First-principles data

* Ta2N in P-31m, K migration by the vacancy mechanism, on Ta's site, paired with a vacancy of Ta, rich limits set by the pure elements or spontaneous vacancies, ignoring other compounds: optB86b-vdW on r2SCAN geometries (remark: the same calculation in r2SCAN missed its lab check; diffusion in real samples may be far faster) activation energy for diffusion including vacancy formation in the tantalum-rich limit 6.14 eV, activation energy for diffusion including vacancy formation in the nitrogen-rich limit 4.59 eV
* Ni2Al3 in P-3m1, vacancy-assisted Rh migration, on Al's site, paired with a vacancy of Al, rich limits set by the pure elements or spontaneous vacancies, ignoring other compounds: DFT-r2SCAN (remark: this method missed its lab check; diffusion in real samples may be far faster) activation energy for diffusion including vacancy formation in the nickel-rich limit 3.16 eV, activation energy for diffusion including vacancy formation in the aluminum-rich limit 4.23 eV
* Os in P6_3/mmc, vacancy-assisted Bi migration, on Os's site, paired with a vacancy of Os: optB86b-vdW on r2SCAN geometries (remark: the same calculation in r2SCAN missed its lab check on differences between solutes) diffusion activation energy at the equilibrium vacancy concentration 5.46 eV, extrinsic diffusion activation energy (fixed vacancy concentration) 2.15 eV
* Ni2Si in Pnma, vacancy-assisted Ge migration, on Ni's site, paired with a vacancy of Ni, axes b < a < c, rich limits set by the pure elements or spontaneous vacancies, ignoring other compounds: optB86b-vdW on r2SCAN geometries (remark: the same calculation in r2SCAN missed its lab check; diffusion in real samples may be far faster) activation energy for diffusion including vacancy formation in the nickel-rich limit 1.96 eV, activation energy for diffusion including vacancy formation in the silicon-rich limit 1.16 eV